DFT results

DFT-r2SCAN predicts that HfWO<sub>5</sub> (Pmn2<sub>1</sub>) (at 16 GPa) has a lattice constant a of 3.745 Å, a lattice constant b of 3.814 Å, a lattice constant c of 12.90 Å, a density of 7.975 g/cm³, a mean distance to the nearest neighbour of 1.863 Å and a shortest distance from W to its first shell of neighbours of 1.755 Å.